Simulation summary

Task: estimate the r2SCAN meta-GGA result for KPb4Se5 (I4/m).
Answer: transport spin polarization (negative if minority spins dominate) 0.00 %, lowest plasma frequency ω_p along any direction 1.88 eV, largest principal value of the plasma frequency tensor 2.90 eV, electron mean free path–resistivity product λρ_0 32.6 10⁻¹⁶ Ω m², best-axis resistivity scaling figure of merit ρ_0 × λ 22.4 10⁻¹⁶ Ω m² and ρλ along the worst axis 42.4 10⁻¹⁶ Ω m²

Task: estimate the r2SCAN meta-GGA result for Ho4GeSi3 (Pmm2).
Answer: average volume per atom 21.4 Å^3/atom

Task: estimate the HSE06 hybrid DFT result for HgZn₂S₃ (Cmc2₁).
Answer: theoretical electronic band gap 2.24 eV

Task: estimate the r2SCAN+U result for NaGaW₂O₈ (C2/c).
Answer: bulk modulus B_0 129 GPa

Task: estimate the r2SCAN meta-GGA result for barium magnesium tantalate (P3̄m1).
Answer: heat of formation -3.31 eV per atom

Task: estimate the r2SCAN meta-GGA result for the (201) facet of Na₄Ge₂Te₅ (P1̄).
Answer: specific surface energy 0.24 J m⁻²

Task: estimate the r2SCAN meta-GGA result for Sc₂CoIn (Fm3̄m).
Answer: average volume per atom 19.4 Å^3/atom

Task: estimate the r2SCAN meta-GGA result for the (213̄1) facet of La₃MnFeS₇ (P6₃) (remark: may be polar).
Answer: specific surface energy 0.74 J m⁻²

Q: What does a fit to the RPA's screening (on r2SCAN's bands) give for RbMoSbO6 (Ima2)?
A: The screening wavenumber is 1.31 Å⁻¹.

Q: What does HSE06 hybrid DFT give for BaNdAl₃O₇ (Cmm2) (remark: 4f levels left out)?
A: The theoretical E_g^dir is 6.12 eV.

Q: What does r2SCAN meta-GGA give for the (001) facet of La₄Sn₂O (I4/mmm)?
A: The specific surface energy is 0.50 J m⁻².

Q: What does r2SCAN meta-GGA give for Ge₃Ir₂Te₃ (R3̄)?
A: The modulus of rigidity (G) is 70 GPa and the Young's modulus E is 172 GPa.

Task: estimate the AMSET without the carriers' screening of phonons (r2SCAN's bands fitted to HSE06's, with spin-orbit coupling) result for Al2SiTe (I-42d).
Answer: AMSET hole drift mobility at T = 900 K 35 cm²/(V s), maximum p-type power factor at 900 K from AMSET 43.4 μW/(cm K²), Seebeck coefficient calculated with AMSET at 900 K and a hole concentration of 10¹⁹ cm⁻³ 464 uV/K, peak p-type ZT at 900 K with an assumed lattice thermal conductivity 1.53, second-best-axis μ_p at 900 K computed with AMSET 38 cm²/(V s) and polar optical phonon scattering rate of holes in the pure crystal at 900 K 71.6 per ps

Q: What does DD-RSH-CAM with spin-orbit coupling give for SbS2 (P21)?
A: The theoretical electronic band gap is 1.66 eV.

Q: What does r2SCAN meta-GGA give for ScRh3B (Pm-3m)?
A: The ρ(300 K) for 8 nm × 8 nm wire (r2SCAN, SOC-corrected where applicable) is 45.4 μΩ·cm, the r2SCAN Drude scattering time τ of electrons at 300 K, including any SOC correction is 12.7 fs, the electrical resistivity due to phonon scattering at 77 K in the Ziman approximation, using r2SCAN with any correction for spin-orbit interaction is 4.53 μΩ·cm, the plasma energy ħω_p calculated with r2SCAN, including any SOC shift is 3.72 eV, the temperature coefficient of the phonon-limited resistivity at 300 K (r2SCAN, with any spin-orbit correction) is 0.365 % per K and the resistivity along the most resistive direction divided by that along the least resistive (r²SCAN, any spin-orbit correction included) is 1.00.

Task: estimate the HSE06 hybrid DFT result for rhombohedral strontium uranate.
Answer: theoretical electronic band gap 3.64 eV